- Au_6 cluster on the clean TiN(100) surface, minimum-energy configuration found, non-reacted with the surface: r2SCAN+rVV10 (remark: this method missed its lab check; a larger cell may hold a lower, longer shape) E$_{form}$ per atom (vs. bulk metal) 0.72 eV, cluster binding energy per atom with respect to atoms in vacuum (> 0 if bound) 3.10 eV, E$_{frag}$ (4 + 2 atoms, fragments adsorbed) 0.54 eV, E$_{frag}$ (3 + 3 atoms, fragments adsorbed) 0.87 eV
- 3-atom Ru cluster on CH$_3$-terminated Si(111), with one CH$_3$ per top-layer Si atom, minimum-energy configuration found, non-reacted with the surface: rev-vdW-DF2 (remark: the same calculation in r2SCAN+rVV10 missed its lab check; rests on an intact structure that is metastable against reacting with the surface) E$_{form}$ per atom (vs. bulk metal) 4.27 eV, cluster binding energy per atom with respect to atoms in vacuum (> 0 if bound) 2.89 eV
- a 2-atom Mo cluster on α-cristobalite SiO2(101) with 2.4 OSiMe3 and 2.4 OH per nm², lowest form found, unreacted with the surface: rev-vdW-DF2 (remark: the same calculation in r2SCAN+rVV10 missed its lab check; may include a change of the surface itself; an atom lies within the surface; rests on an intact structure that is metastable against reacting with the surface) E$_{form}$ per atom (vs. bulk metal) 4.13 eV, cluster binding energy per atom with respect to atoms in vacuum (> 0 if bound) 2.63 eV
- cluster of 6 W atoms on a WSe$_2$ monolayer, minimum-energy configuration found, non-reacted with the surface: PBEsol (remark: the same calculation in r2SCAN+rVV10 missed its lab check) E$_{form}$ per atom (vs. bulk metal) 3.36 eV, cluster binding energy per atom with respect to atoms in vacuum (> 0 if bound) 5.78 eV, E$_{frag}$ (3 + 3 atoms, fragments adsorbed) 7.96 eV
- Rh cluster of 4 atoms on β-Si$_3$N$_4$(10$\bar{1}$0) carrying 4.5 NH$_2$/nm² and 4.5 NH/nm², minimum-energy configuration found, non-reacted with the surface: r2SCAN+rVV10 (remark: this method missed its lab check; may include a change of the surface itself; an atom lies within the surface) E$_{form}$ per atom (vs. bulk metal) 2.50 eV, cluster binding energy per atom with respect to atoms in vacuum (> 0 if bound) 3.29 eV, E$_{frag}$ (2 + 2 atoms, fragments adsorbed) 3.55 eV
- adsorbed cobalt cluster of 6 atoms on clean monoclinic HfO$_2$($\bar{1}$11), minimum-energy configuration found, non-reacted with the surface: r2SCAN+rVV10 (remark: this method missed its lab check; the reference is hcp Co, though this method puts fcc lower) E$_{form}$ per atom (vs. bulk metal) 1.60 eV
- Ru_5 adsorbed on pristine β-Mo$_2$N(001), minimum-energy configuration found, non-reacted with the surface: PBEsol (remark: the same calculation in r2SCAN+rVV10 missed its lab check) E$_{form}$ per atom (vs. bulk metal) 1.29 eV, cluster binding energy per atom with respect to atoms in vacuum (> 0 if bound) 6.48 eV
- 4-atom platinum cluster on an unsupported MoS$_2$ monolayer with one out of 16 upper-layer S atoms missing, minimum-energy configuration found, non-reacted with the surface: PBEsol (remark: the same calculation in r2SCAN+rVV10 missed its lab check) E$_{form}$ per atom (vs. bulk metal) 1.32 eV
- Rh_3 supported on non-terminated Ge(100) with a p(2×2) buckled-dimer structure, lowest-energy configuration found, surface reaction allowed: r2SCAN+rVV10 (remark: this method missed its lab check; may include a change of the surface itself; an atom lies within the surface; it reacts with the surface, and a lower structure may well be missing) E$_{form}$ per atom (vs. bulk metal) 0.30 eV, cluster binding energy per atom with respect to atoms in vacuum (> 0 if bound) 5.48 eV
- a 4-atom Mo cluster on bare RuO2(110), lowest form found, unreacted with the surface: PBEsol (remark: the same calculation in r2SCAN+rVV10 missed its lab check; rests on an intact structure that is metastable against reacting with the surface; the slab's magnetism may be an artefact; the flat form isn't level) E$_{form}$ per atom (vs. bulk metal) 0.91 eV, cluster binding energy per atom with respect to atoms in vacuum (> 0 if bound) 6.21 eV